First-principles data

Compound; Symmetry; System; Method; Remark; Result
V_O with added H near the a-SiO₂/a-InGaZnO₄ interface (model 2); -; 3.2 Å from interface 1 on the amorphous InGaZnO₄ side; r²SCAN; "one site in one model; a nearby site is lower; a lower state of another sort isn't counted; a lower structure may be missing; the passivant doesn't stay bonded at the defect; includes a wider rearrangement of the stack; not checked against measurements"; energy gain on capture of a free H atom (positive if bound) without change of the charge state +2 3.07 eV
HfCoAs; Pnma; r2SCAN structure, axes b < a < c; LAK + Boltzmann transport with a constant mean free path; "the same calculation in r2SCAN missed its lab check; its Fermi surface is small, so slight doping could change this greatly"; "apparent carrier conc. n_Hall at 295 K (from magnitude of avg. R_H) 0.225 ×10²² cm⁻³; ratio of Hall mobility to mean free path (in nm) at 295 K 1.52 cm2/V·s"
amorphous InGaZnO_x (In/Ga/Zn molar ratio 1/1/4); -; "O atom (bonded to 1 Ga and 3 Zn; 3.18 Å from the defect) at an O vacancy (charge 0; the missing O was bonded to 1 In and 3 Zn; nearest metals Zn at 1.5 Å, Zn at 1.7 Å, Zn at 1.8 Å, In at 2.3 Å and Zn at 3.3 Å)"; r²SCAN; "not checked against measurements; a learned potential made the glass; with the core hole its sign may differ"; "O 1s BE shift (initial state only) vs. mean O BE of the defect-free film -0.17 eV; O 1s binding energy shift in the initial-state approximation, relative to the same atom without the defect 0.13 eV"
Na + Si system (two neutral atoms in free space); -; lowest electronic state found, head-on collision, vs. center-of-mass energy; scalar-relativistic ωB97M-V; not checked against measurements; "internuclear separation at closest approach for E = 1 eV 1.915 Å; internuclear separation at closest approach for E = 3 eV 1.732 Å; internuclear separation at closest approach for E = 10 eV 1.389 Å; internuclear separation at closest approach for E = 30 eV 1.061 Å; internuclear separation at closest approach for E = 100 eV 0.789 Å; internuclear separation at closest approach for E = 300 eV 0.581 Å"
monoclinic HfO₂; -; hafnium interstitial, charge -1, spin 1/2, about C1 symmetry, nucleus: Hf with 6 O at 2.11 to 2.50 Å and 3 Hf at 2.61 to 2.84 Å, part of the defect and with the most spin; HSE; "hardly checked against measurements for such a metal; the orbital term is left out, and may be large; the isotropic part lacks core polarization"; "¹⁷⁷Hf isotropic hyperfine parameter a_iso 139 MHz; ¹⁷⁷Hf anisotropic hyperfine parameter b (A∥ = a + 2b) 29.0 MHz"
a-SiN:H ([H] = 20 at.%, cell composition Si₄₄N₆₂H₂₆); -; one H2 molecule, bottleneck aperture in one simulation box, ringed by 6 Si and 6 N atoms, centered 1.72 Å from the closest atom of the empty glass, 1.76 Å H-to-H closest contact; transition-state theory on r2SCAN+rVV10; "not checked against measurements; the glass is a bond-switching model; uncertain by an order of magnitude or more; a real film may be far more permeable"; "log₁₀ gas permeability in mol·m/(m²·s·Pa), that cell, dilute limit, 25 °C -40.4; log₁₀ gas permeability in mol·m/(m²·s·Pa), that cell, dilute limit, 200 °C -30.3; log₁₀ gas permeability in mol·m/(m²·s·Pa), that cell, dilute limit, 400 °C -25.2"
SiF2CH3 adsorbed on Si-terminated hexagonal MoSi2(10-11); -; -; rev-vdW-DF2; some starts fell apart, so it may be short-lived; "minimum Si(ads)-Si(surf) bond distance 2.38 Å; d(C–H) in the adsorbate 1.10 Å; d(C–Si) in the adsorbate 1.85 Å; d(Si–F) in the adsorbate 1.61 Å"
CH₃-capped (101) facet of SiO₂ in the α-cristobalite phase with 4.9 Si–CH₃ bonds per nm²; -; "C atom (in C4F6; bonded to F and 2 C, and to Si of the surface) of reacted hexafluorobutadiene (turned into C5H3F6 (with CH3 from the slab, on Si)), at a coverage of 0.61/nm²"; r2SCAN ΔSCF on r2SCAN+rVV10 geometries; "not checked against measurements; other products may be lower"; "core-level C 1s binding-energy shift (relative to C bonded to 2 C and F in gaseous C4F6) -1.81 eV; initial-state part of the C 1s shift (relative to C bonded to 2 C and F in gaseous C4F6) -0.67 eV; final-state (screening) part of the C 1s shift (relative to C bonded to 2 C and F in gaseous C4F6) -1.14 eV"